DFT results

Formula	Symmetry	System	Method	Result	experiment
ordered Ba0.5Sr0.5Ga2Te4	C2	-	PET-OMat-S (machine-learned potential)	softest optical mode frequency at q = 0 (negative if unstable) 30.18 cm⁻¹	-
ordered Ba0.5Ca0.5AgSi	Pmm2	-	PET-MAD-S 1.6 (machine-learned potential)	softest optical mode frequency at q = 0 (negative if unstable) 77.40 cm⁻¹	-
Mg4S2SeTe	P3m1	-	PET-OMat-S (machine-learned potential)	softest optical mode frequency at q = 0 (negative if unstable) 37.17 cm⁻¹	-
ZnSiN2 (zinc silicon nitride)	P3m1	+1.5% equibiaxial strain in (0001)	DFT-PBEsol	softest optical mode frequency at q = 0 (negative if unstable) 162.0 cm⁻¹	-
ordered In0.25Al0.75As	P-43m	uniaxial [001] strain of +2.25%	DFT-PBE	softest optical mode frequency at q = 0 (negative if unstable) 69.53 cm⁻¹	-
tetragonal lead titanium oxide	P4mm	(001) biaxial strain, ε∥ = +2%, ε⊥ = 0	DFT-PBEsol	softest optical mode frequency at q = 0 (negative if unstable) 79.13 cm⁻¹; mean high-frequency relative permittivity 7.018; long-wavelength refractive index n∞ averaged over polarisation directions 2.649; optical anisotropy Δn (ne − no) -0.099	unstrained PbTiO3 (P4mm): electronic permittivity 6.25; unstrained PbTiO3 (tetragonal, P4mm): refractive index 2.75 (at 589 nm)
KSn2AsBr2	P-6m2	+1.2% shear strain between [0001] and [11-20]	PET-MAD-S 1.6 (machine-learned potential)	softest optical mode frequency at q = 0 (negative if unstable) 45.01 cm⁻¹	-
RuNiAl2	P4/mmm	uniaxial [001] strain of +1.6%	DFT-PBE	softest optical mode frequency at q = 0 (negative if unstable) 157.2 cm⁻¹	-
1T-HfSe2	P-3m1	-	PBE+rVV10L	softest optical mode frequency at q = 0 (negative if unstable) 92.48 cm⁻¹	-
InGaAlSb3	Imm2	[010]–[100] shear strain: +1.5%	DFT-PBEsol	softest optical mode frequency at q = 0 (negative if unstable) 41.43 cm⁻¹	-
ordered Ga0.5Al0.5As0.25Sb0.75	R3m	-	DFT (LDA)	softest optical mode frequency at q = 0 (negative if unstable) 38.04 cm⁻¹	-
ZrTe2 (zirconium ditelluride)	-	atomically thin sheet, using the TiTe2 cell parameters	DFT-r2SCAN	softest optical mode frequency at q = 0 (negative if unstable) 97.95 cm⁻¹	-